First-principles data

IrVNbTi (110) surface [F-43m], 10.9 Å film | SOGGA | theoretical energy band gap: 0.00 eV
AgAuPd [C2] | DFT (r2SCAN) | unit-cell parameter a: 4.947 Å | b-axis lattice constant: 8.572 Å | unit cell dimension c: 4.945 Å | calculated density: 13.84 g cm⁻³ | average nearest-neighbour interatomic distance: 2.841 Å | interaxial angle β in the conventional cell: 109.7 deg